First-principles data

When Cr2 Mg1 S4 (space group Fd-3m) (start: r²SCAN) is calculated with DFT (r²SCAN), the band gap of the r2SCAN run from which G0W0 starts is 1.71 eV.
When Mo1 O3 Y1 (space group Pnma) (start: r²SCAN) is calculated with DFT (r²SCAN), the band gap of the r2SCAN run from which G0W0 starts is 1.69 eV.